Calculated properties

β-Ga2O3 (C2/m) by r2SCAN+rVV10 => mass density 5.98 g/cc, atomisation energy per atom 5.07 eV per atom [experiment: density 5.88 g/cm³ (β, X-ray density), cohesive energy 4.94 eV per atom (heats of formation)]